Calculations on ScCo₂Ga₄ (#166) (on the lattice of ScIr2Ga4) with DFT (r2SCAN) yield a mean distance to the nearest neighbour of 2.532 Å and a mean distance from the Co site to its 11 nearest neighbours of 2.748 Å.
With PBEsol+SOC, we obtain for SmFe₂C₂ (#139) a density of states within about 0.2 eV of the Fermi level of 1.912 states/eV per atom, a largest spin moment on one atom of 5.342 μB and a largest orbital moment on one atom, in size of 1.591 μB.